Simulation summary

Task: estimate the PBEsol result for tetragonal Be4CdTe5 (space group #119) (uniaxial strain ∥ [001]: -1.6%).
Answer: energy relative to the unstrained cell 1.238 meV/atom and uniaxial stress, positive in tension -1.008 GPa

Q: What does PBEsol give for trigonal AgF6GaSn (space group #143) ((0001) in-plane biaxial strain of +1.5%)?
A: The energy relative to the unstrained cell is 1.705 meV/atom and the mean in-plane stress, positive in tension is 1.270 GPa.

Q: What does PBEsol give for alpha-quartz silicon(IV) oxide (+4.5% [1-100]/[0001] shear strain)?
A: The energy relative to the unstrained cell is 4.551 meV/atom and the shear stress is 2.565 GPa.

Q: What does PET-OMat-S+D3(BJ) (machine-learned potential) give for tetragonal GeP4SnZn2 (space group #82) (+3.6% [100]/[001] shear strain)?
A: The energy relative to the unstrained cell is 5.202 meV/atom and the shear stress is 2.177 GPa.

Q: What does LDA give for monoclinic Ba2LaO6Ta (space group #12) ((001) in-plane biaxial strain of -2%)?
A: The energy relative to the unstrained cell is 7.357 meV/atom and the mean in-plane stress, positive in tension is -3.691 GPa.

Q: What does r2SCAN+D3(BJ) give for tetragonal AcAgOSe (space group #129) (+1.5% biaxial strain parallel to (110), zero out-of-plane strain)?
A: The energy relative to the unstrained cell is 4.603 meV/atom and the mean in-plane stress, positive in tension is 2.254 GPa.

Task: estimate the LDA result for cubic Al2MoNi (space group #225) ((001) in-plane biaxial strain of +2%) (remark: doubtful).
Answer: energy relative to the unstrained cell 7.201 meV/atom

Q: What does r2SCAN give for trigonal GeSe3Sn2 (space group #156) (+1.6% biaxial strain parallel to (11-20), zero out-of-plane strain)?
A: The energy relative to the unstrained cell is 3.087 meV/atom and the mean in-plane stress, positive in tension is 1.118 GPa.

Task: estimate the r2SCAN result for monoclinic BaNbO6ScSr (space group #8) ((001) in-plane biaxial strain of +1%).
Answer: energy relative to the unstrained cell 2.577 meV/atom and mean in-plane stress, positive in tension 3.014 GPa

Task: estimate the PBEsol result for orthorhombic gallium(II) oxide (space group #44) (uniaxial strain ∥ [010]: -0.5%).
Answer: energy relative to the unstrained cell 0.111 meV/atom and uniaxial stress, positive in tension -0.462 GPa

Q: What does r2SCAN give for Sr4SbTe2Cl (space group I4/mmm) (+2.4% biaxial strain in the (100) plane, other dimensions held)?
A: The energy relative to the unstrained cell is 9.514 meV/atom and the mean in-plane stress, positive in tension is 1.622 GPa.

Q: What does vdW-DF3-opt1 give for CuC2N3 (space group Cmcm) (-2% biaxial strain in the (001) plane) (remark: doubtful: it relaxed to a cell whose proportions differ from the given one's by over 8%)?
A: The energy relative to the unstrained cell is 2.016 meV/atom and the mean in-plane stress, positive in tension is -0.794 GPa.

Q: What does r2SCAN give for rhombohedral magnesium carbodiimide (space group #166) (+2.25% biaxial strain parallel to (0001), zero out-of-plane strain)?
A: The energy relative to the unstrained cell is 6.130 meV/atom and the mean in-plane stress, positive in tension is 4.210 GPa.

Q: What does PBEsol give for tetragonal Al2CS (space group #115) (+6.75% [001]/[110] shear strain)?
A: The energy relative to the unstrained cell is 17.86 meV/atom and the shear stress is 5.589 GPa.

Task: estimate the LDA result for tetragonal Pb4SSe2Te (space group #123) ((001) in-plane biaxial strain of +0.5%).
Answer: energy relative to the unstrained cell 0.679 meV/atom and mean in-plane stress, positive in tension 0.781 GPa

Task: estimate the PET-OMat-S (machine-learned potential) result for Cu2SiO4 (space group I-42d) (+1.6% biaxial strain in the (001) plane).
Answer: energy relative to the unstrained cell 2.850 meV/atom and mean in-plane stress, positive in tension 2.595 GPa